Computed values

otherwise H-terminated 4H-SiC(0001) with bilayer steps, reaction SiHCl3(g) → SiCl3* + H* (dissociative adsorption; SiCl3 goes to the C atom and H to the Si atom) at an atom of a step's edge and the lower terrace's nearest (bare C and bare Si), 2.62 nm² cell / rev-vdW-DF2//r2SCAN+rVV10 (remark: not checked against measurements) / E_ads before reaction (negative = bound): -0.40 eV / energy of reaction, from isolated reactants to product: -2.59 eV
bare silicon (001) wafer surface, 2×1 reconstructed, reaction C2H2(g) → C2H2* (addition to dangling bonds; one C atom bonds to each site) at the two atoms of one dimer (bare Si and bare Si), 2.36 nm² cell / rev-vdW-DF2//r2SCAN+rVV10 (remark: not checked against measurements; one of the step's bonds has already formed) / E_ads before reaction (negative = bound): -0.62 eV
(111) surface of SrF2, ligand transfer F* + Si(CH3)4 → CH3* + SiF(CH3)3, which hands CH3 to a top Sr atom (originally bonded to 7 F), 1.29 nm² cell / ωB97M-V//r2SCAN+rVV10 (remark: not checked against measurements) / E_ads before reaction (negative = bound): -0.37 eV / ΔE_rxn (separated reactants → separated products): 1.49 eV / energy of the adsorbed product state with respect to the separated reactants: 0.95 eV / product desorption energy: 0.54 eV
α-cristobalite SiO2(101) with 4.9 single silanols per nm², etch step (*O)2SiF2 + H2(g) → (*O)SiHF2 + *OH (H2 breaking the Si-O back bond; once the site has reacted with 1 HF), 1.63 nm² cell / HSE06-D3(BJ)//r2SCAN+rVV10 (remark: not checked against measurements) / adsorption energy E_ads before reaction (negative = exothermic): -0.11 eV / ΔE_rxn from isolated reactants to product: 0.85 eV